Calculated properties

ordered Hg0.2Cd0.8Se (I-4) was studied in PET-OMAD-S (machine-learned potential), where its K_0 equals 51 GPa.
In7P5As2 (R3m) was studied in PET-OMat-S (machine-learned potential), where its K_0 equals 55 GPa.
Mg3P2 (magnesium phosphide) (P-3m1) was studied in PET-OMAD-S (machine-learned potential), where its K_0 equals 62 GPa.
the Ti-W-Cu compound Ti2WCu (Fm-3m) was studied in PET-OMat-S (machine-learned potential), where its K_0 equals 147 GPa.
Al3PAsSb (P3m1) was studied in PET-OMAD-S (machine-learned potential), where its K_0 equals 64 GPa.
Within B3LYP, RbCl2F (P4/mmm) is found to have a K_0 of 16 GPa.
Within PET-OMat-S (machine-learned potential), TiTa2Mo (Fm-3m) is found to have a K_0 of 176 GPa.
Ba2LaSbO6 (C2/m) was studied in DFT-PBEsol, where its K_0 equals 126 GPa.
the Ti-Cr compound Ti5Cr (Cmmm) was studied in PET-OMat-S (machine-learned potential), where its K_0 equals 109 GPa.
PbZn3Hg2S5Se (Cm) was studied in PET-MAD-S 1.6 (machine-learned potential), where its K_0 equals 51 GPa.
Within PET-OMAD-S (machine-learned potential), CrB-type HfAl is found to have a K_0 of 112 GPa.
Within DFT-PBEsol, AgCuZnSiTe4 (I-4) is found to have a K_0 of 54 GPa.
Within PET-OMat-S (machine-learned potential), V6WO12 (vanadium tungsten oxide) (R-3) is found to have a K_0 of 181 GPa.
BaInN (barium indium nitride) (P4/nmm) was studied in hybrid DFT (HSE06), where its K_0 equals 51 GPa.
CoRu7 (Fm-3m) was studied in DFT-PBEsol, where its K_0 equals 333 GPa.
Ba2TiSnS6 (barium titanium tin sulfide) (R-3) was studied in DFT (LDA), where its K_0 equals 76 GPa.